Calculated properties

Q: What does PET-OMAD-S (machine-learned potential) give for Sc3RuIr2P3 [Amm2]?
A: The volume is 14.7 Å³/atom.

Task: estimate the DFT (LDA) result for Sb4Se3S3 [Pmn2_1].
Answer: volume 24.7 Å³/atom